First-principles data

Compound, Space group, System, Theory, E_vac − EF [eV]
FeCo5, P-6m2, "(11-20) surface, 4.9 Å film", r2SCAN, 4.50
(001) TiWAl surface, Fmm2, 14.0-Å-thick slab, PBEsol, 4.53
Au3CuIn2, -, "(110) film, about 8 Å thick", PBEsol, 4.57
(10-10) InSn surface, P63/mmc, 12.0-Å-thick slab, r2SCAN, 4.08